formula	symmetry	theory	avg. NN distance at the Ge site (7 neighbors) [Å]
GeZrO4	Pc, #7	PBEsol	2.098
ZrHf2GeO8	Pm, #6	PBEsol	2.099